HSE06 gives oxygen vacancy in amorphous mixed Ga–Zn oxide, metal ratio Ga:Zn = 5:1 (simulation cell of 174 atoms, sample ID 4) (remark: a learned potential made the glass; not checked against measurements; corrected for the glass's own relaxation) a long-range migration barrier from the deepest site (charge +2) of 1.59 eV.

HISS gives an O vacancy in amorphous In-Ga-Zn oxide (In:Ga:Zn = 1:2:1) (171-atom sample no. 3) (remark: a learned potential made the glass; not checked against measurements; corrected for the glass's own relaxation) a long-range migration barrier from the deepest site (charge +2) of 1.45 eV.

HISS predicts that H at an interstitial site in amorphous Ga-Zn oxide (Ga:Zn = 1:1 at. ratio) (simulation cell of 162 atoms, sample ID 7) (remark: a learned potential made the glass; the activation energy is too high, to judge by measurements) has a long-range migration barrier from the deepest site (charge +1) of 1.29 eV.

HSE06 (relaxed in HSE06) gives the H_i defect in amorphous In-Ga-Sn-Zn oxide (In:Ga:Sn:Zn = 2:1:1:2) (simulation cell of 145 atoms, sample ID 3) (remark: a learned potential made the glass; the activation energy is too high, to judge by measurements on In-Ga-Zn oxides) a long-range migration barrier from the deepest site (charge +1) of 1.09 eV.